Computed values

rev-vdW-DF2 gives 2,2,6,6-tetramethyl-3,5-heptanedione (enol) adsorbed on bare Ru(0001) (coverage 0.63 per nm², intact) a shortest interfacial O-Ru bond, adsorbate O to substrate Ru of 2.04 angstrom.
r2SCAN+rVV10 predicts that acetone adsorbed on bare RuAl(110) (associative (non-dissociative) adsorption at 1.00 nm⁻²) has a shortest interfacial O-Ru bond, adsorbate O to substrate Ru of 2.17 angstrom, a shortest interfacial C-Ru bond, adsorbate C to substrate Ru of 2.10 angstrom, a shortest interfacial O-Al bond, adsorbate O to substrate Al of 2.04 angstrom, a largest adsorption-induced change in C-O bond length of 0.204 angstrom and a largest adsorption-induced change in C-H bond length of 0.016 angstrom.